Computed values

crystal; space group; system; method; result
Ag3Ge5As6; I-43m; -; DFT-HSE06; computed band gap 0.96 eV
LaNi₂O₇Y; Imma; -; r²SCAN+U; computed band gap 0.73 eV
IrTe3; Im-3; -; r²SCAN+rVV10; "shear modulus 4 GPa; Young's modulus 11 GPa"
NO₅TaTiV₂; P1; -; r²SCAN+U; "computed Kane energy of the transition across the least direct gap 0.09 eV; computed height of the onset of absorption above the band gap 0.13 eV; birefringence at 589 nm 0.987; refractive index at 589 nm 1.26"
monoclinic trinickel tetraselenide; -; -; r²SCAN+rVV10; "plasma frequency along a 3.36 eV; plasma frequency along b 3.25 eV; plasma frequency along c 3.63 eV; highest plasma frequency of any direction 3.63 eV"
MgNiO₂; P4/mmm; temperature: 300, grain: 20; Boltzmann equation in PET-OMat, on a structure that the potential relaxed and DFT didn't; "mean width of the phonons, as a share of their frequency, at 300 K by the Boltzmann equation in a learned potential 1.56 %; share of the lattice thermal conductivity that is tunnelling between modes at 300 K by the Boltzmann equation in a learned potential 0.98 %; share of the heat-carrying phonons' scattering that is by four-phonon collisions at 300 K by the Boltzmann equation in a learned potential 8.4 %; free path beyond which half of the heat is carried at 300 K by the Boltzmann equation in a learned potential 219.3 nm"
ScTi2VB8; Fmmm; -; DFT-r2SCAN; "density 4.46 g/cm³; energy above competing phases 22 meV/atom; cohesive energy 6.59 eV/atom; states at Fermi level 0.16 per eV per atom"
(11-21) ScTc₄Zr surface; P6₃mc; -; DFT-r2SCAN; surface energy 2.66 J/m2
(0001) In₃Te₄ surface; R-3m; -; r²SCAN+rVV10; work function 5.06 eV
ScGa2RhO6; R-3m; temperature: 300; DFT-HSE06; lattice thermal conductivity along c at 300 K by the Boltzmann equation in HSE06 13.85 W/(m K)
Al₂BeHfN₄; Pc; -; r²SCAN, from the elastic constants; "longitudinal sound speed of a polycrystal 7.16 km/s; shear sound speed of a polycrystal 3.85 km/s; Debye temperature from the elastic constants 577 K"
H₄N₄ReV; Pmma; -; r²SCAN+rVV10; bulk modulus 87 GPa
Cu₂LaO₄; C2/m; -; DFT-r2SCAN; "shear modulus 44 GPa; Young's modulus 114 GPa"
(100) Bi₈O₂₈Ti₅Zr₃ surface; P1; -; DFT-r2SCAN; surface energy 0.76 J/m2
AlCa₂GeO₆; Fm-3m; -; r²SCAN+rVV10; bulk modulus 195 GPa
HfN₃ScZr; I4mm; spin-orbit: if heavy; the bands' velocities (r²SCAN, with PBEsol's spin-orbit correction); plasma energy in r2SCAN, with any correction for spin-orbit coupling 6.87 eV
Bi₂Ca₃O₈; I4₁/a; temperature: 300; Boltzmann equation in r²SCAN; "mean width of the phonons, as a share of their frequency, in r2SCAN at 300 K 3.3 %; share of the lattice thermal conductivity that is tunnelling between modes at 300 K by the Boltzmann equation in r2SCAN 29.27 %"
O₄TaTi; I4₁md; -; r²SCAN+U, at 300 K with vibrations; volume at 300 K with vibrations by r2SCAN+U 11.50 Å³ per atom
(110) As₂CaGe surface; I-42d; -; DFT-r2SCAN; ionization energy 4.18 eV
beryllium arsenide (Be₃As₂); P-1; temperature: 300; Boltzmann equation in the hybrid HSE06; "mean lattice thermal conductivity at 300 K by the Boltzmann equation in HSE06 7.25 W/(m K); lattice thermal conductivity in its worst direction at 300 K by the Boltzmann equation in HSE06 5.17 W/(m K); ratio of the best direction's lattice thermal conductivity to the worst's at 300 K by the Boltzmann equation in HSE06 2.04; mean width of the phonons, as a share of their frequency, in HSE06 at 300 K 1.9 %; share of the lattice thermal conductivity that is tunnelling between modes in HSE06 at 300 K 8.00 %"
B₆CaCo₂; Immm; -; DFT-r2SCAN; formation energy -0.35 eV/atom
Ba3SrNiO5; P4/nmm; -; r²SCAN+U; computed band gap 1.35 eV
FeO₉ReSr₃V; P-3m1; -; DFT-r2SCAN; formation energy -2.62 eV/atom
ruthenium ditelluride (RuTe₂); P-31m; temperature: 300; Boltzmann equation in r²SCAN; "mean lattice thermal conductivity in r2SCAN at 300 K 8.8 W/(m K); lattice thermal conductivity in its worst direction at 300 K by the Boltzmann equation in r2SCAN 8.02 W/(m K); ratio of the best direction's lattice thermal conductivity to the worst's at 300 K by the Boltzmann equation in r2SCAN 1.30; mean width of the phonons, as a share of their frequency, at 300 K by the Boltzmann equation in r2SCAN 0.42 %; share of the lattice thermal conductivity that is tunnelling between modes at 300 K by the Boltzmann equation in r2SCAN 1.41 %"